At the transition-state theory on rev-vdW-DF2//r²SCAN+rVV10 level, the reaction O-Mn(iPr-amd)* + H2S → O-Mn(SH)* + HiPr-amd (co-reactant's ligand exchange; following O-H* + Mn(iPr-amd)2 → O-Mn(iPr-amd)* + HiPr-amd; the grafted Mn is bonded to one O and one OH of the surface; iPr-amd = N,N'-diisopropylacetamidinato) on α-cristobalite SiO$_2$(101) with 4.9 single Si-OH groups per nm² (1.63 nm² cell) (remark: r2SCAN+rVV10 missed its lab check on barriers; a barrierless path may exist; a lower path may exist; the products lie above the transition state) shows a log10 k (s⁻¹) for barrier crossing from the adsorbed state, 300 °C of 10.6 and a log10 k (s⁻¹) for barrier crossing from the adsorbed state, 400 °C of 10.9.